Q: What does hybrid DFT (HSE06) give for an O vacancy with 2 Al in place of Hf and Zr beside it near the interface of orthorhombic Hf0.5Zr0.5O2(100) on amorphous SiO2 (offset 0.3 Å from interface no. 1 toward the interior of the orthorhombic Hf0.5Zr0.5O2) (remark: one site in one model; one charge is only metastable; this method missed its lab check)?
A: The defect charge transition energy (0/-1) above the valence band edge of orthorhombic Hf0.5Zr0.5O2 is 5.75 eV.

Task: estimate the HISS result for a missing oxygen atom near the interface of o-Hf0.5Zr0.5O2(100) on a-Al2O3 (site with 2 Al, 1 Hf and 1 Zr neighbors in amorphous Al2O3, 0.0 Å away from interface 1) (remark: one site in one model; the same calculation in HSE06 missed its lab check).
Answer: defect charge transition energy (+1/0) above the valence band edge of orthorhombic Hf0.5Zr0.5O2 5.24 eV